Computed values

SiH2Cl2 adsorbed on Ni/Si-terminated NiSi(111) precovered with 1.9 (Cp) per nm², 1.54 nm² cell by rev-vdW-DF2 (remark: an adsorbed state may be short-lived) => Cl–Si bond distance in the adsorbate 2.06 Å, Si–H bond distance in the adsorbate 1.48 Å
Si2Cl6 adsorbed on Si-terminated t-MoSi2(112) by rev-vdW-DF2 => Cl–Si bond distance in the adsorbate 2.05 Å, intra-adsorbate Si–Si bond length 2.36 Å
SiBr2Cl2 on the Si-terminated C49-TiSi2(021) surface (a < c < b) by rev-vdW-DF2 => Cl–Si bond distance in the adsorbate 2.04 Å, Si–Br bond distance in the adsorbate 2.21 Å
adsorbed SiH2Cl2 on the Si-terminated (011) facet of PtSi (axes chosen so that b < a < c) by rev-vdW-DF2 => Cl–Si bond distance in the adsorbate 2.06 Å, maximum Si-H bond length within the adsorbate 1.49 Å
SiHCl3 adsorbed on the (111) facet of CoSi2 with Si as the terminating layer by rev-vdW-DF2 => Cl–Si bond distance in the adsorbate 2.05 Å, Si–H bond distance in the adsorbate 1.48 Å